alpha-Al2O3 [R-3c], Ga on Al's site next to interstitial H, net spin 1 μB at charge 0 and 0 μB at charge -1
functional: r²SCAN
remark: one charge is never the lowest (negative U); such values missed their lab check
Franck–Condon relaxation energy in charge state 0 after a vertical transition from charge state -1: 2.00 eV
electron–phonon coupling strength (Huang–Rhys factor) in charge state 0, from the geometry of charge state -1: 42
effective harmonic phonon energy of the q = 0 potential energy curve in the 0/-1 configuration coordinate diagram: 41 meV
Franck–Condon relaxation energy in charge state -1 after a vertical transition from charge state 0: 2.22 eV
electron–phonon coupling strength (Huang–Rhys factor) in charge state -1, from the geometry of charge state 0: 44
effective harmonic phonon energy of the q = -1 potential energy curve in the 0/-1 configuration coordinate diagram: 45 meV

amorphous In-Ga-O with In:Ga = 1:2, Ga atom (bonded to 5 O; 2.56 Å from the defect) at an O vacancy holding two H (charge +2; as one H on metal and a hydroxyl; the missing O was bonded to 2 In and 1 Ga; nearest metals Ga at 1.9 Å, In at 2.7 Å, Ga at 3.0 Å, Ga at 3.2 Å and In at 3.4 Å)
functional: r²SCAN
remark: such values missed their lab check; a learned potential made the glass
⁷¹Ga quadrupolar coupling constant C_Q: -11.3 MHz
electric-field-gradient (EFG) asymmetry η: 0.79

ferroelectric orthorhombic (Pca2_1) Hf0.5Zr0.5O2(111) sandwiched between short-circuited Ir(111) electrodes, 6 cation planes thick, ordered alloy, fcc Ir strained to fit the film, abrupt single-domain model, polarization counted from cubic fluorite, with 1/2 F added for each outermost cation at its top interface, polarized toward the top interface
functional: r2SCAN+rVV10
remark: not checked against measurements
ΔΦBn (top interface, vs. stoichiometric interface): 0.20 eV

quartz (O2Si) [P3221], (Ge_{Si}–Mg_{Si}) defect complex, charge-state-specific ground-state geometry
functional: HSE06
remark: depends on the cell's size; not checked against measurements
relaxation volume ΔV_rel of the 0 charge state: 29.9 Å3
strain derivative of the formation energy in charge state 0 under tensile biaxial strain in the (001) plane: -165 meV/%
dE_f/dε for uniaxial stress ∥ [100] (ε > 0 in tension, q = 0, min. over orientations): -128 meV/%
strain derivative of the defect formation energy for uniaxial stress along [100] (tensile strain positive), charge state 0, maximum over defect orientations: -14 meV/%

a-InGaZnO (In:Ga:Zn = 4:2:3), O atom (neighbours Ga at 1.90 Å (which has 4 O), Zn at 1.95 Å (4 O), In at 2.13 Å (4 O); 2.39 Å from the defect) at an O vacancy with one H 3.1 Å away (charge 0; as H on metal; the missing O was bonded to 1 In, 1 Ga and 2 Zn; the metals nearest to the vacant site are Zn at 1.9 Å, In at 2.2 Å, In at 2.4 Å, Ga at 2.7 Å and Ga at 3.4 Å)
functional: LAK on r2SCAN geometries
remark: a learned potential made the glass; it may ionize in a larger cell; this form is never the stable one in HSE06
local s spin magnetization inside the PAW sphere: 0.005 electrons
atomic p spin population (PAW sphere): 0.044 electrons

zinc substituting for hafnium near the interface of amorphous HfO2 on amorphous InGaZn4O7, 6-coordinated site (all O) in amorphous HfO2, 1.1 Å away from interface 2
functional: HSE06
remark: one site in one model
net spin moment of the cell at charge 0: 0.00 μ_B
shortest interatomic distance from the Zn atom to a bonded neighbour, O, charge state 0: 1.925 Å
atomic charge of Zn in the intrinsic atomic orbital basis, charge state 0: 1.51 e

monoclinic HfO2 [P21/c], (V_{O}–H_{i}) defect complex, on O bonded to 4 Hf at 2.20 Å on average, magnetization 0 μB per cell at charge -1 and 1 μB per cell at charge -2
functional: HSE06
remark: from an extrapolated curve; such barriers missed their lab check, and real ones can be far lower
nonradiative electron capture barrier in the Marcus approximation, charge state -1 before capture: 0.07 eV

reaction Ni(EtCp)2* → Ni(cyclo[C(CHCH3)CHCHCHCH])(EtCp)* + H* on Al-terminated Ni2Al3(10-11)
functional: r2SCAN+rVV10//rev-vdW-DF2
remark: the same calculation in rev-vdW-DF2 missed its lab check
ETS − EIS, with the adsorbed reactant as initial state: 1.14 eV
transition-state energy referenced to the vapour-phase reactant: -0.66 eV

V_Ga near the interface of pseudomorphic In0.5Ga0.5As on InP(001), 2.3 Å into the In0.5Ga0.5As from interface 1, site bonded to 4 As
functional: HSE06
remark: one site in one model; this method missed its lab check
isotropic As-75 hyperfine coupling constant of the atom with the largest spin density, charge state -2: 286.5 MHz

OH-terminated β-Ga2O3(010) with 5.8 terminal and 5.8 bridging hydroxyls per nm², Ti atom (in C9H21O3Ti; bonded to 3 O, and to 3 O of the surface) of the adsorbed product of the step O-H* + Ti(OiPr)4 → O-Ti(OiPr)3* + iPrOH, surface coverage 0.73 nm⁻²
functional: r2SCAN on r2SCAN+rVV10 geometries
remark: the product may have lower forms
ground-state partial charge on Ti from Bader analysis: 2.31 e
final-state Bader charge of Ti, including the core-hole charge: 2.08 e
increase in the adsorbate's Bader electron population with the core hole (an overestimate of the charge transfer): 0.46

rutile GeO2 [P42/mnm], Cu on Ge's site, charge 0, spin 3/2, about Cs symmetry, nucleus: Ge with 6 O at 1.82 to 1.97 Å, 2.95 Å from the atom with the most spin
functional: DD-PBE0 on HSE06 geometries
nuclear quadrupole coupling constant CQ of ⁷³Ge: 24.8 MHz
local spin population from Voronoi analysis: -0.008 electrons

cleavage of the Zr–O bond by HCl in water for the Zr(OH)F2-OZr(OH)3 cluster model of ZrO2, reactants plus 3 explicit H2O, preformed etchant complex conc. 1 M, incoming group attaches to the metal first
functional: LC-ωPBE-D3(BJ)/SMD//B3LYP-D4
remark: this method missed its lab check; includes the metal's uptake of water; the metal may hold too few waters; forms with a further bridge, which can be much lower, were left out
Gibbs free energy of association of the separated reactants into the reactant complex at 25 °C: -100.6 kJ/mol
free energy of the Zr–Cl bond-forming transition state TS1 relative to the isolated reactants at 25 °C: -86.6 kJ/mol
Gibbs free energy of the intermediate (bond intact, new non-water ligand on the metal) relative to the separated reactants at 25 °C: -129.5 kJ/mol
Gibbs free energy of TS2 (Zr–O bond cleavage) relative to the separated reactants at 25 °C: -75.5 kJ/mol
Gibbs free energy change from the separated reactants to the product complex at 25 °C: -92.3 kJ/mol

bulk SiGe (F-43m) in which 3.12% of the silicon sites are occupied by vanadium (impurity density 7.3×10²⁰ cm⁻³), ordered alloy, periodic dopants in charge state q = 0, undoped lattice parameters from r2SCAN, w/o SOC
functional: TASK on r2SCAN geometries
remark: the same calculation in HSE06 missed its lab check
computed carrier-induced bandgap shift at matched hole density (undoped host, uniform neutralising background): 0.018 eV
hole optical effective mass (undoped host, same hole concentration, jellium background): 0.294 m_0
unscreened plasma energy of the pristine host with as many holes and a uniform compensating background charge: 1.85 eV

dissociation of adsorbed RhCl3 into adsorbed RhCl2 and Cl on B-precovered Rh(111) (23.8 B atoms per nm²), in-plane cell area 1.01 nm²
functional: harmonic transition-state theory on RPBE//rev-vdW-DF2
remark: the layer has a lower arrangement that the search missed; the saddle has no imaginary mode on a rigid slab; the surface itself rearranges; counts from the reactant's rearranged layer; the saddle is mainly another motion than the bond's breaking; may be too fast, as any rise to the separated fragments isn't counted
log10 of the reactive sticking probability at 300 °C: 0.0

one Cr atom on free-standing monolayer 1T-ZrS2 with one S vacancy in the upper face
functional: RPBE on r2SCAN+rVV10 geometries
remark: not checked against measurements
ΔE‡ for downward passage through the sheet, relative to the landing site on the upper face: 1.95 eV
penetration barrier from below, relative to the landing site: 1.80 eV
barrier to cross the sheet from its most stable binding site: 1.93 eV

rock salt ZnO with Mn on 33.3% of the cation sites, stress-free, one quasi-random Zn32Mn16O48 cell
functional: r2SCAN+rVV10
effective coordination number around Zn: 6.0
mean bond length at Zn sites: 2.140 Å
effective coordination number around Mn: 6.0
mean bond length at Mn sites: 2.184 Å
effective coordination number around O: 6.0
mean bond length at O sites: 2.154 Å

V_O defect in the vicinity of the interface between HfO2 and the Ga-terminated (001) surface of GaAs, 4.4 Å into the amorphous HfO2 from interface 2, the lower cation-terminated (001) face of GaAs against HfO2, at a site bonded to 3 Hf
functional: TASK
remark: one site in one model; shallow levels aren't counted; a lower structure may be missing
q(EF = E_VBM), GaAs: 2 e
stable charge state for the Fermi level at the GaAs conduction band minimum: 1 e

amorphous HfO2/amorphous In2O3 heterostructure, O vacancy with 2 N in place of 2 O beside it (charge +6; 1.3 Å into the amorphous In2O3 from the interface; nearest its centre are O at 2.1 Å, In at 2.3 Å and O at 2.4 Å) in a stack
functional: PBEsol on HSE06 geometries
remark: atoms' shifts narrowly missed their lab check; one small model of the interface; includes a wider rearrangement of the stack; an unsure alignment; atoms move off their sites
defect-induced initial-state O 1s CLS of a single atom at 3.2 Å from the centre of the defect: 0.39 eV
defect-induced initial-state O 1s CLS of a single atom at 3.3 Å from the centre of the defect: 3.76 eV
defect-induced initial-state O 1s CLS of a single atom at 3.7 Å from the centre of the defect: 0.14 eV
defect-induced initial-state O 1s CLS of a single atom at 4.2 Å from the centre of the defect: 0.45 eV
defect-induced initial-state Hf 4f CLS of a single atom at 4.4 Å from the centre of the defect: 0.11 eV
defect-induced initial-state In 3d CLS of a single atom at 4.4 Å from the centre of the defect: 0.94 eV

Al SIA diffusion along the Σ3(112)[1-10] STGB of CsCl-type RhAl
functional: RPBE
remark: not checked against measurements; a path might leave an antisite behind
migration barrier in the easiest direction minus the bulk's, plus the segregation energy: -2.19 eV

solution-phase reaction H2O2 + SiF2(OH)(GeH3) → H2O + SiF2(OH)(OGeH3) (solvent: water), 1 mol dm⁻³ in pure water, undissociated forms, no explicit solvent
functional: ωB97M-V/SMD//B3LYP-D4
remark: checked against only a few measurements
change in Gibbs energy on reaction at 25 °C: -471.5 kJ/mol
electronic energy change of the reaction: -486.0 kJ/mol

amorphous Ga-Zn-O with Ga:Zn = 2:1, Ga atom (bonded to 4 O; 3.77 Å from the defect) at an O vacancy with one H 3.4 Å away (charge +1; as H on metal; the missing O was bonded to 2 Ga and 1 Zn; the metals nearest to the vacant site are Ga at 1.7 Å, Ga at 2.0 Å, Zn at 2.1 Å, Ga at 3.3 Å and Zn at 3.4 Å)
functional: LAK on r2SCAN geometries
remark: such values missed their lab check; a learned potential made the glass; the sign means little, as η is near 1
⁷¹Ga quadrupolar coupling constant C_Q: -21.5 MHz

bare Si0.5Ge0.5(100), with buckled dimers (p(2×2)), C atom (bonded to 3 H and C; one of 2 alike) of intact adsorbed iPrOH, coverage 0.82 per nm²
functional: r2SCAN on r2SCAN+rVV10 geometries
remark: one random arrangement of the alloy
ground-state partial charge on C from Bader analysis: -0.02 e
final-state Bader charge of C, including the core-hole charge: -1.12 e
increase in the adsorbate's Bader electron population with the core hole (an overestimate of the charge transfer): 0.15
highest minus lowest initial-state C 1s core-level shift (CLS) among like atoms: 0.26 eV

MoP [P-6m2], C trapped at a vacancy of Mo, C next to 3 P and 1 Mo, including the vacancy's formation, C taken from diamond, removed Mo referred to the pure element
functional: r2SCAN+rVV10 on rescaled r2SCAN geometries
remark: not checked against measurements
E_sol (no ZPE): 4.56 eV

S-covered Ge(100) at 6.3 S atoms/nm², starting from the clean p(2×2) buckled-dimer surface, removal of one surface atom as Ge(g), surface area of 1.28 nm² per cell
functional: r2SCAN+rVV10
remark: not checked against measurements; a rebuilt layer, which a real surface needn't reach; an upper bound
E_removal (easiest site found, any ligands from the surface): 4.90 eV